DFT results

Compound & Symmetry & Case & Functional & Remark & Result \\
\hline
Y6CoI10 & P-1 & - & HSE & - & calculated energy gap between occupied and unoccupied states 0.756 eV; largest local magnetic moment (spin contribution) 1.334 Bohr magnetons \\
In6P4AsSb & P3m1 & Ge-for-As substitution, site fraction 1/4 & mBEEF & doubtful: the moment doesn't fit the electron count, so bands are partly filled on this k-mesh & total magnetization of the cell 0.556 Bohr magnetons; largest local magnetic moment (spin contribution) 0.048 Bohr magnetons \\
CaIrSn (100) & P4/nmm & 11.0 Å thick film & LDA & - & mean density of states in a window of roughly ±0.2 eV centred on EF 0.559 states/eV per atom \\
Ag2PbBr4 & C2/m & Cl-for-Br substitution (2-fold site), site fraction 1/16 & HSE & - & calculated largest spacing between adjacent energy levels near the Fermi level 3.472 eV; calculated energy gap between occupied and unoccupied states 3.472 eV \\
Sc3HfCu2 & P4/mmm & neutral Sc-on-Hf antisite defect, 24-atom supercell, elemental reference states & N12 & doubtful: it includes the strain energy of another functional's geometry & formation energy -0.02 eV \\
Ca2NF & Fd-3m & - & PBEsol+D3(BJ) & - & calculated minimum vertical band gap 1.934 eV \\
LuAuIn & P-62m & (10-10) surface, 6.7 Å film & HSE & doubtful: it includes the strain energy of another functional's geometry & γ_surf 1.37 J m-2 \\
Ba3Ta2TiO9 & P-3m1 & Cl-for-O substitution (next to 2 Ta), site fraction 1/27 & HSE & - & mean density of states in a window of roughly ±0.4 eV centred on EF 0.220 states/eV per atom \\
Nb2CrPt9 & P4/mmm & neutral Nb vacancy defect, 24-atom supercell, elemental reference states & PET-OMat-S (machine-learned potential) & - & formation energy 2.31 eV \\
Pb4SnS5 (11-20) & R-3m & 4.2 Å thick film & HSE & - & calculated minimum vertical band gap 2.184 eV \\
CsAsH (010) & C2/m & 11.3 Å thick film & GGA-PBEsol & - & γ_surf 0.36 J m-2 \\
FeCr2Se4 (110) & C2/m & 6.8 Å thick film & HSE & doubtful: the run may have ended in a false, metastable or unconverged electronic or spin state & magnetization M 1.14 μB per atom \\
HfAu5 (010) & Cmmm & 18.1 Å thick film & MS-PBEl & - & vacuum work function 4.89 eV \\
Ba2TaAs3 & Cmcm & neutral As-on-Ta antisite defect, 24-atom supercell & r²SCAN & - & mean density of states in a window of roughly ±0.4 eV centred on EF 0.230 states/eV per atom \\
In8PAs3Sb4 & Pmm2 & Sn-for-In substitution (site 8 of 8), site fraction 1/16 & r²SCAN & doubtful & energy of substitution 0.96 eV \\
KYO2 & P63/mmc & neutral K vacancy defect, 32-atom supercell & GGA-PBEsol & - & total magnetization of the cell 1 Bohr magnetons; largest local magnetic moment (spin contribution) 0.079 Bohr magnetons \\